- O vacancy holding one H in amorphous In-Al oxide (In:Al = 2:1), charge state +1, H bonded to Al (1.88 Å) and In (1.91 Å), closest O 2.54 Å away from H: r2SCAN (remark: a learned potential made the glass; this method's wavenumbers just missed their lab check) highest harmonic wavenumber of H 1393 cm-1, Bader charge of H -0.59 e
- interstitial H in a non-crystalline In-Sn-Zn mixed oxide (In:Sn:Zn = 4:1:1 by moles of metal), charge state -1, H bonded to Sn (1.73 Å) and Zn (1.73 Å), closest O 2.26 Å away from H: r2SCAN (remark: a learned potential made the glass; this method's wavenumbers just missed their lab check) highest harmonic wavenumber of H 1919 cm-1, Bader charge of H -0.38 e
- O-vacancy–H complex, i.e. one H sitting in V_O, in a-In2O3 (150 atoms per supercell), charge q = +1, H threefold coordinated to In at 1.94, 2.03 and 2.40 Å, with its closest O 2.54 Å away: r2SCAN (remark: a learned potential made the glass; this method's wavenumbers just missed their lab check) highest harmonic wavenumber of H 1247 cm-1, Bader charge of H -0.50 e
- O vacancy holding one H in amorphous In-Ti oxide (In:Ti = 5:1), charge +1, H coordinated to In at 1.86 Å, nearest-neighbour O of H at 2.65 Å: r2SCAN (remark: a learned potential made the glass; this method's wavenumbers just missed their lab check) highest harmonic wavenumber of H 1350 cm-1, Bader charge of H -0.49 e
- H interstitial in amorphous In-Si-O (In:Si = 14:1), charge -1, H coordinated to In at 1.74 Å, nearest-neighbour O of H at 2.42 Å: r2SCAN (remark: a learned potential made the glass; this method's wavenumbers just missed their lab check) highest harmonic wavenumber of H 1685 cm-1, Bader charge of H -0.38 e
- an O vacancy holding one H in amorphous In-Ga-Sn-Zn oxide (In:Ga:Sn:Zn = 2:1:1:2), charge +1, with H bonded to Ga at 1.70 Å, In at 1.97 Å, In at 2.25 Å, and 2.66 Å from the nearest O: r2SCAN (remark: a learned potential made the glass; this method's wavenumbers just missed their lab check) highest harmonic wavenumber of H 1515 cm-1, Bader charge of H -0.50 e